Calculated properties

| Compound | Symmetry | Case | Method | Ionization potential [eV] |
|---|---|---|---|---|
| hexagonal Zn4InGaO7 | P63/mmc | (10-10) facet, top layer Zn2GaO4, then Zn4In2O6, from the bulk band edges | HSE06 | 6.92 |